First-principles data

Q: What does r2SCAN+D3(BJ) give for C2H7ClN4O4S (No. 2)?
A: The formation energy from the elements is -0.28 eV per atom.

As measured, CaH2 (orthorhombic, Pnma) has a formation enthalpy of -186 kJ/mol.
Q: What does OFR2 give for CaH2 (calcium hydride) (No. 136)?
A: The formation energy from the elements is -0.51 eV per atom.